DFT results

Formula & Case & Functional & Remark & Infrared intensity (per cell, summed over both in-plane directions) [km/mol] \\
\hline
(101) surface of α-cristobalite SiO2 with 4.9 Q³ silanols/nm² & band of the umbrella of CH3 bonded to Si (3 modes per cell) at the reacting site before the step O-SiMe3* + SiH2(NEt2)2 → O-SiH2(NEt2)* + SiMe3(NEt2) (earlier: SiMe3(NMe2) binds at O-H and loses NMe2 as HNMe2), supercell cross-section 1.6 nm² & PBEsol & not checked against measurements; rough, from few k-points & 97 \\